Cu diffusion along the Σ7 (21-30)[0001] symmetric tilt grain boundary in hcp Ru
functional: RPBE
remark: the same calculation in r2SCAN missed its lab check; may depend on the cell's width
vacancy-mediated migration barrier of substitutional Cu on Ru sites along [0001], as an Cu–vacancy pair: 1.69 eV
E_m^[4-510] (Cu interstitial/interstitialcy): 3.26 eV